Compound & Space group & Method & Result \\
\hline
Mg4PtSi2 & R-3m & r²SCAN & absorption of a small sphere in water (400 to 700 nm) 13 μm²/μm³; absorption of a small sphere in water (700 to 1350 nm) 12 μm²/μm³ \\
Sc4AuSnN (scandium gold tin nitride) & Cmcm & r²SCAN & interband ε2 (0.5 eV) 29; interband ε2 (0.75 eV) 26; interband ε2 (1 eV) 25; interband ε2 (1.25 eV) 21; interband ε2 (1.5 eV) 16; interband ε2 (2 eV) 17 \\
Ag14AlSn intermetallic & Amm2 & r²SCAN & states at Fermi level with spin-orbit coupling 0.25 per eV per atom \\
K2AgCuCl6 & C2/m & r²SCAN+rVV10 & volume 24 Å³/atom \\